Calculated properties

## Al3B3N4As2 (P3m1, #156)
revTPSS results
theoretical band gap Eg: 0.00 eV